First-principles data

With SevenNet-l3i5 (machine-learned potential), we obtain for a substitutional Sb impurity at the Si site in ThSi2-type YSi₂ (1 in every 36 substituted) a substitutional energy of 0.37 eV. Calculations on a substitutional Br impurity at the Ru site in FeSi-type RuSi (1 in every 16 substituted) with r2SCAN meta-GGA yield a substitutional energy of 6.19 eV.